DFT results

Ca2TaPbO6 in No. 146 was studied in MACE-MPA-0 (machine-learned potential), where its lowest optical phonon at the zone centre (negative if imaginary) equals 101.3 cm⁻¹.
Within HSE06+D3, CTe2 in No. 62 is found to have a mean electron mass of 0.88 electron masses.
Within rev-vdW-DF2, SnGeSe3 in No. 162 is found to have an elastic constant C33 of 35.35 GPa, an elastic constant C44 of 8.57 GPa and a Poisson's ratio (Hill average) of 0.311.
Within HSE06, HgMnSSe in No. 8 is found to have a net moment of 1.25 μB per atom.
Within HSE06, Sc6SnGeSe4 in C2/m is found to have a calculated band gap of 0.00 eV.
Within HSE06, Ba2UMnS6 in Fm-3m (+1.5% uniaxial strain along [110]) is found to have a calculated band gap of 1.29 eV.
KBiSTe in No. 160 was studied in PBEsol, where its lattice constant a equals 4.290 Å, its lattice constant c equals 23.38 Å, its density equals 5.452 g/cm³ and its mean distance to the nearest neighbour equals 3.002 Å.
Ta5Mn2 in No. 12 was studied in r²SCAN+rVV10, where its volume equals 15.7 Å³ per atom.